| Compound | Symmetry | Case | Functional | Remark | Result |
|---|---|---|---|---|---|
| ZrO2 on Al2O3 (both amorphous) | - | O atom (bonded to 3 Zr at 2.04 to 2.21 Å; 2.0 Å from the defect's centre; 1.0 Å into the amorphous ZrO2 from the interface) at an O vacancy (charge +1; spin moment 1 μB; 1.8 Å into the amorphous ZrO2 from the interface) in a stack | PBEsol ΔSCF on HSE06 geometries | atoms' shifts narrowly missed their lab check; one small model of the interface | initial-state (IS) core-level shift ΔE_IS of O 1s, with the mean binding energy inside the defect-free amorphous ZrO2 taken as zero 0.44 eV; core-hole screening part of the oxygen 1s XPS peak shift from the mean position inside the defect-free amorphous ZrO2 layer -0.03 eV |
| Sn_2/1T-PtSe2 (monolayer) | - | minimum-energy configuration found, non-reacted with the surface | r²SCAN+rVV10 | this method missed its lab check | energy per atom to break the cluster up completely into isolated adatoms on the surface 0.53 eV; detachment energy of one atom to an isolated adatom 1.06 eV; E_bind per atom, free-atom reference (positive = stable) 2.16 eV |
| lone Pt adatom on the H-terminated 4H-SiC(0001) surface, one H per top-layer Si | - | - | DFT (PBEsol) | the same calculation in r2SCAN+rVV10 missed its lab check on metal adatoms; it has partly or wholly broken a bond of the surface | adatom adsorption energy E_ads (gas-phase atom as zero, negative if bound) -4.767 eV |
| the aqueous conversion of [Hg(CH2N5)2(H2O)2] (distorted seesaw, singlet, ligand bound by 2 ring N) to [Hg(CH2N5)2] (linear, singlet, ligand bound by 2 ring N) | - | balanced by liquid water; ligand, in any protonation state: 5-aminotetrazolate | r²SCAN-D4/SMD//B3LYP-D4 with no outer waters | not checked against measurements | standard free energy change ΔG° at 25 °C -2.7 kJ/mol |
| gaseous AsN | - | name: arsenic mononitride | binary-encounter-Bethe (BEB) theory on G0W0 levels//ωB97X-D3(BJ) | not checked against measurements | total electron ionization cross section at 12 eV 0.158 Å²; total electron ionization cross section at 15 eV 1.04 Å²; total electron ionization cross section at 20 eV 2.36 Å²; total electron ionization cross section at 30 eV 4.06 Å²; total electron ionization cross section at 50 eV 5.31 Å²; total electron ionization cross section at 70 eV 5.49 Å² |
| HfSiO4 | I41/amd | Si on Hf's site next to a vacancy of Hf, charge -4, C2 symmetry, local vibrational mode: the 3rd highest of 3 found about its light atoms, in a phonon gap | HSE06 at r²SCAN's lattice | its lab check passed, but had no case like this | vibrational frequency in the harmonic approximation 747 1/cm |
| zinc-blende aluminum arsenide | - | B diffusing interstitially, path: the lowest for long-range travel, charge -1 | r2SCAN meta-GGA | not checked against measurements | migration barrier E_m 0.44 eV |
| pristine Al(111) | - | Al atom (in C4H10AlO; bonded to O and C, and to 2 Al of the surface) of the adsorbed product of the step AlMe2(OiPr) → AlMe(OiPr)* + Me*, coverage 0.91 × 10¹⁴ cm⁻² | r²SCAN on r²SCAN+rVV10 geometries | the product may have lower forms | ground-state q_Bader(Al) 1.40 e; Bader charge on core-ionised Al, counting the hole's positive charge 0.40 e; core-hole-induced increase in the adsorbate's Bader electron count (overestimates CT) 1.80 |
| SiH2I coadsorbed with a pre-existing Cp adlayer (1.9 per nm²) on Co/Si-terminated CoSi(100) | - | A = 1.56 nm² | rev-vdW-DF2 | this method missed its lab check on clean surfaces; the clean surface's cell may differ in width | change in adsorbate binding energy from the clean surface (positive = weakened, negative = strengthened) 0.11 eV |
| monoclinic HfO2 | P21/c | Al on Hf's site next to Lu on Hf's site, charge -1, spin 1/2, about C1 symmetry, nucleus: Hf with 7 O at 2.07 to 2.21 Å, 3.17 Å from the atom with the most spin | r²SCAN on HSE06 geometries | this charge is never the stable one | atomic spin population (Voronoi partitioning) -0.005 electrons |
| aqueous [Ce(C5HF6O2)(H2O)6]²⁺ ion | - | square antiprismatic, doublet, ligand bound by 2 carbonyl O; ligand, in any protonation state: hexafluoroacetylacetonate | B3LYP-D4/C-PCM with no outer waters | - | distance from the most positive H to its bonded O atom 0.971 Å; zero-point energy 540.8 kJ/mol; CN_Ce 8 |
| the reaction HCOOH* → HCOO* + H* on Ir(111) precovered with 3.1 acac per nm² | - | 1.61 nm² cell, acac: acetylacetonate | rev-vdW-DF2 | this method missed its lab check on clean surfaces' barriers; the layer rearranges into a lower form than its reference; the layer has a lower arrangement that the search missed; counts from the reactant's rearranged layer; the top may be too high, as its layer is in a higher form than the reactant's; the search may have missed a lower arrangement of the layer | reaction barrier measured from the adsorbed reactant 0.83 eV |